Calculated properties

crystal	functional	defect formation energy relative to the atom in c-Si [eV]	reaction energy ΔE for the diffusion step [eV]	activation energy for migration [eV]
Si migration along the Si²⁺–Si³⁺–O path at the Si(110)/SiO₂ interface (model B, entry 9, Si–Si bond length 2.30 Å, Si–O–Si bond angle 127°)	HSE06	4.83	-0.560	0.85